1. InGaZnO₄ quenched into the amorphous state at 270 K ps⁻¹, 24 Zn atoms, quenched structure 7, no defects: LAK on r2SCAN geometries (remark: such values missed their lab check; a learned potential made the glass) mean absolute ⁶⁷Zn NQCC (C_Q) over all Zn nuclei 19.5 MHz, ⁶⁷Zn QCC C_Q (mean magnitude over the 15 atoms with oxygen coordination number 4) 21.7 MHz, ⁶⁷Zn QCC C_Q (mean magnitude over the 7 atoms with oxygen coordination number 5) 14.3 MHz
2. amorphous mixed oxide of indium, gallium and zinc in the atomic proportions 1:2:1, no defects introduced: r²SCAN (remark: such values missed their lab check; a learned potential made the glass) mean size of the quadrupole coupling C_Q of ⁶⁷Zn (highest of 4 quenched samples) 25.1 MHz, scatter (1σ) of the mean size of the quadrupole coupling C_Q of ⁶⁷Zn (over 4 quenched samples) 1.6 MHz, mean size of the quadrupole coupling C_Q of ⁷¹Ga (mean over 4 quenched samples) 16.5 MHz, mean size of the quadrupole coupling C_Q of ⁷¹Ga (lowest of 4 quenched samples) 15.5 MHz, mean size of the quadrupole coupling C_Q of ⁷¹Ga (highest of 4 quenched samples) 17.3 MHz, scatter (1σ) of the mean size of the quadrupole coupling C_Q of ⁷¹Ga (over 4 quenched samples) 0.9 MHz
3. amorphous In-Ga-Zn oxide (In:Ga:Zn = 1:1:2), defect-free: r2SCAN with semicore states (remark: such values missed their lab check; a learned potential made the glass) mean size of the quadrupole coupling C_Q of ⁶⁷Zn (highest of 6 quenched samples) 24.5 MHz, scatter (1σ) of the mean size of the quadrupole coupling C_Q of ⁶⁷Zn (over 6 quenched samples) 1.3 MHz, mean size of the quadrupole coupling C_Q of ⁷¹Ga (mean over 6 quenched samples) 17.1 MHz, mean size of the quadrupole coupling C_Q of ⁷¹Ga (lowest of 6 quenched samples) 14.6 MHz, mean size of the quadrupole coupling C_Q of ⁷¹Ga (highest of 6 quenched samples) 18.5 MHz, scatter (1σ) of the mean size of the quadrupole coupling C_Q of ⁷¹Ga (over 6 quenched samples) 1.4 MHz
4. amorphous mixed oxide of indium, gallium and zinc in the atomic proportions 3:1:2, 24 Zn atoms, quenched structure 7, no defects: r²SCAN (remark: such values missed their lab check; a learned potential made the glass) mean absolute ⁶⁷Zn NQCC (C_Q) over all Zn nuclei 20.8 MHz, ⁶⁷Zn QCC C_Q (mean magnitude over the 18 atoms with oxygen coordination number 4) 19.9 MHz, ⁶⁷Zn QCC C_Q (mean magnitude over the 5 atoms with oxygen coordination number 5) 18.9 MHz
5. amorphous mixed oxide of indium, gallium and zinc in the atomic proportions 2:1:2, 28 Zn atoms, quenched structure 3, no defects: r²SCAN (remark: such values missed their lab check; a learned potential made the glass) mean absolute ⁶⁷Zn NQCC (C_Q) over all Zn nuclei 19.5 MHz, ⁶⁷Zn QCC C_Q (mean magnitude over the 19 atoms with oxygen coordination number 4) 20.3 MHz, ⁶⁷Zn QCC C_Q (mean magnitude over the 8 atoms with oxygen coordination number 5) 18.3 MHz
6. amorphous mixed oxide of indium, gallium and zinc in the atomic proportions 2:1:1, 18 Zn atoms, quenched structure 6, no defects: r²SCAN (remark: such values missed their lab check; a learned potential made the glass) mean absolute ⁶⁷Zn NQCC (C_Q) over all Zn nuclei 24.5 MHz, ⁶⁷Zn QCC C_Q (mean magnitude over the 13 atoms with oxygen coordination number 4) 25.8 MHz, ⁶⁷Zn QCC C_Q (mean magnitude over the 4 atoms with oxygen coordination number 5) 13.2 MHz
7. In-Zn-O in the amorphous phase (In:Zn at. ratio 1:3), 54 Zn atoms, quenched structure 2, no defects: LAK on r2SCAN geometries (remark: such values missed their lab check; a learned potential made the glass) mean absolute ⁶⁷Zn NQCC (C_Q) over all Zn nuclei 20.1 MHz, ⁶⁷Zn QCC C_Q (mean magnitude over the 38 atoms with oxygen coordination number 4) 19.5 MHz, ⁶⁷Zn QCC C_Q (mean magnitude over the 15 atoms with oxygen coordination number 5) 19.8 MHz